| formula | symmetry | theory | E_f [eV/atom] |
|---|---|---|---|
| Cs2PbCd2Te4 | C2/m, no. 12 | r2SCAN+rVV10 | -0.85 |
| Y2Ni4Ge3Si | P-4m2 | DFT (r2SCAN) | -0.75 |